HfV2B6 in #191, (10-10) facet, 9.1 Å film by PBEsol → density of states within about 0.2 eV of the Fermi energy 0.270 states/eV per atom
Si2Te in #63, 2D slab, 2 layers by r2SCAN → density of states within about 0.2 eV of the Fermi energy 0.066 states/eV per atom
MgZrSn in P4/nmm, (001) surface, 7.8 Å film by r2SCAN+rVV10 → density of states within about 0.2 eV of the Fermi energy 0.710 states/eV per atom
Y2Ta2C3 in #12, (001) facet, 16.3 Å film by HSE12s → density of states within about 0.2 eV of the Fermi energy 0.368 states/eV per atom